| Compound | Symmetry | Functional | Result |
|---|---|---|---|
| AlZnMg6 | No. 187 | r²SCAN | elastic constant (C11) 80.4 GPa; elastic constant (C12) 35.3 GPa; elastic constant (C13) 27.6 GPa; elastic constant (C33) 88.2 GPa; elastic constant (C44) 18.6 GPa |
| Cu2MgF8 | P21/c | r²SCAN | elastic constant (C11) 89.7 GPa; elastic constant (C12) 19.4 GPa; elastic constant (C13) 37.9 GPa; elastic constant (C22) 48.7 GPa; elastic constant (C23) 23.4 GPa; elastic constant (C33) 107 GPa |